Computed values

HISS + one-dimensional multiphonon theory with HSE06 coupling run on ferroelectric orthorhombic HfO2, tantalum substituting for hafnium (TaHf), spin magnetic moments of 0 and 1 μB in charge states -3 and -4, respectively (remark: the repulsion is overstated; such values missed their lab check badly, and real capture can be far faster) finished: σn(T = 300 K) for direct multiphonon capture of an electron at a defect of charge -3 = 6.8e-20 cm²